| formula | case | functional | remark | ¹⁷O quadrupole coupling C_Q (eQV_zz/h) [MHz] |
|---|---|---|---|---|
| InGaZnO4 quenched into the amorphous state at 3 K ps⁻¹ | O atom (bonded to 1 In, 1 Ga and 1 Zn; to 1 In, 2 Ga and 1 Zn without the defect; 1.93 Å from the defect) at an O vacancy (charge +2; the missing O was bonded to 1 Ga and 2 Zn; nearest metals Ga at 2.0 Å, Zn at 2.1 Å, Zn at 2.7 Å, Ga at 3.1 Å and Ga at 3.1 Å) | LAK on r²SCAN geometries | such values missed their lab check; a learned potential made the glass; the structure isn't a minimum in HSE06; includes a lasting rearrangement of the glass; the sign means little, as η is near 1 | -3.94 |